Computed values

1. β-Ga2O3 (space group C2/m), interstitial C, charge +4, no free-carrier scattering, 1e20 defects/cm³: r2SCAN + T-matrix and Boltzmann transport (remark: this method missed its lab check on dopants that give free carriers; the defect's scattering is probably a little low) mean phonon-defect scattering rate from the force-constant change alone (1.5 THz) 110 ns⁻¹, mean phonon-defect scattering rate from the force-constant change alone (2 THz) 110 ns⁻¹, mean phonon-defect scattering rate from the force-constant change alone (3 THz) 260 ns⁻¹, mean phonon-defect scattering rate from the force-constant change alone (4 THz) 200 ns⁻¹, mean phonon-defect scattering rate from the force-constant change alone (6 THz) 220 ns⁻¹